Task: estimate the PBE result for WGeSi (Amm2) (-1% uniaxial strain along [010]) (remark: doubtful).
Answer: density of states within about 0.4 eV of the Fermi level 0.206 states/eV per atom